r2SCAN run on Pt2Pd3 [I4/mmm], (105) surface plane finished: surface energy = 1.6 J/m2
r2SCAN run on Rh3HfB [Pm-3m], (100) surface plane finished: surface energy = 2.2 J/m2
r2SCAN run on RaF2 [Fm-3m], (111) surface plane finished: surface energy = 0.3 J/m2
r2SCAN+rVV10 run on Zr3Cd3O [Fd-3m], (331) surface finished: surface energy = 1.6 J/m2
r2SCAN run on T2-V5SiB2, (001) surface plane finished: surface energy = 3.0 J/m2
r2SCAN run on TaHf7Mg16O32 [C2/m], (11-1) surface plane finished: surface energy = 1.3 J/m2
r2SCAN run on AlTiAu2 [Fm-3m], (111) surface plane finished: surface energy = 1.2 J/m2
r2SCAN+rVV10 run on Ga3IrY2 [Cm], (001) surface plane finished: surface energy = 1.4 J/m2